Q: What does r2SCAN give for the Cu-S pair (Cu on Ru's site and S on Ru's site) in Ru (P63/mmc) (96-site supercell, 3.42 Å apart, on lattice sites 3.79 Å apart, sharing 4 host neighbours)?
A: The minimum S-Ru distance is 2.34 Å and the off-center displacement of S is 0.51 Å.

Q: What does r2SCAN give for Ag impurity in NbSi₂ (P6₂22) (chemical potentials bounded by the elemental phases or spontaneous vacancy formation, competing compounds not considered) (remark: this method missed its lab check)?
A: The activation energy for Si-vacancy-mediated diffusion at equilibrium under Nb-rich conditions, referenced to the most stable site is 2.37 eV and the equilibrium activation energy for diffusion by the Si vacancy mechanism, relative to its most stable site (Si-rich limit) is 3.17 eV.

Task: estimate the B3LYP-D4/C-PCM result for the first transition state in the aqueous cleavage of the Ge-Ge bond of Ge(GeH3)(OH)2-GeH3 (a cluster model of germanium) by F⁻ (no further explicit waters, etchant at 1 mol/L, associative path; at this point: Ge-F forms).
Answer: Ge(central)–Ge(leaving) bond length 2.443 Å, imaginary frequency magnitude 61 cm^-1, interatomic distance r(Ge-F) for the developing bond 2.709 Å and angle θ between the incipient bond and the bond to the leaving group (LG) 80 °

Task: estimate the r2SCAN result for a recoil event initiated on the gallium sublattice of ordered In₀.₅Ga₀.₅As (zinc blende with CuAu-type order, bonded to 4 As, 144-atom cell at 0 K, knock-on along [0.79 -1 -0.08], 30° off the nearest bond, miss distance 0.6 Å at the Ga atom 4.1 Å ahead, one trajectory, 13.1 eV recoil) (remark: not checked against measurements).
Answer: excess potential energy ΔE_pot over the pristine lattice at the trajectory's highest-energy snapshot 10.44 eV